Task: estimate the r2SCAN result for the (10-10) facet of In$_{3}$Ir$_{2}$Ti$_{3}$ [P-62m] (film thickness 6.3 Å).
Answer: work function 4.31 eV